Sn/Si(110) Schottky junction
functional: r2SCAN with HSE06 band edges
barrier height ΦBn: 0.641 eV
barrier height ΦBp: 0.478 eV
measured: Sn on Si: Schottky barrier for electrons 0.58 eV (100 to 200 K, n-type, polycrystalline contact, (111) and (100) faces, C-V)

monoclinic Zn3Mo2O9(001) on a cubic AgCl(111) substrate
functional: r2SCAN+rVV10
work of separation: 0.563 J m-2
shortest distance across the interface: 2.34 Å
interfacial dipole energy: -0.607 eV

R-3m RbPrSe2(10-11) on F-43m InP(110), fit 3
functional: r2SCAN+rVV10 with HSE06 band edges
remark: 4f levels left out
valence-band offset (RbPrSe2 minus InP): -0.634 eV
conduction-band offset (RbPrSe2 minus InP): 0.498 eV

Pbcn V2C(010) on F-43m GaN(110)
functional: r2SCAN+rVV10 with HSE06 band edges
remark: this method failed a lab check: a barrier's change between two metals on one substrate
barrier height ΦBn: 0.628 eV
barrier height ΦBp: 2.38 eV

cubic SrTiO3(110) deposited on sulvanite-type Cu3VSe4(110), fit 2
functional: r2SCAN+rVV10 with HSE06 band edges
valence-band offset (SrTiO3 minus Cu3VSe4): -2.25 eV
conduction-band offset (SrTiO3 minus Cu3VSe4): -0.616 eV

Mn5Co6Ga in Cmmm
functional: r2SCAN
heat of formation: -0.1 eV per atom

zircon-type NbBO4(110) deposited on tetragonal MgAs4(101)
functional: r2SCAN+rVV10 with HSE06 band edges
valence-band offset (NbBO4 minus MgAs4): -3.09 eV
conduction-band offset (NbBO4 minus MgAs4): -0.190 eV

zinc-blende ZnTe(110) on a cubic YN(100) substrate, fit 2
functional: r2SCAN+rVV10
work of separation: 0.493 J m-2
shortest distance across the interface: 2.00 Å
interfacial dipole energy: 1.46 eV

tetragonal Pd4S(100) on a fcc Cu(100) substrate, fit 3
functional: r2SCAN+rVV10
work of separation: 3.29 J m-2
shortest distance across the interface: 2.41 Å
work function difference (Pd4S minus Cu): 0.428 eV

bcc Mo(110) on a TiSi2(010) [Cmcm] substrate, fit 2
functional: r2SCAN+rVV10
work of separation: 4.94 J m-2
shortest distance across the interface: 2.44 Å
work function difference (Mo minus TiSi2): 0.447 eV

I41/amd Sn(101) on P4/nmm ZrS(001)
functional: r2SCAN+rVV10
work of separation: 0.734 J m-2
shortest distance across the interface: 3.07 Å
work function difference (Sn minus ZrS): 1.10 eV

Pm-3m ScAl3(100) on P42/mnm NiF2(100)
functional: r2SCAN+rVV10 with HSE06 band edges
remark: this method failed a lab check: a barrier's change between two metals on one substrate
barrier height ΦBn: 2.70 eV
barrier height ΦBp: 3.29 eV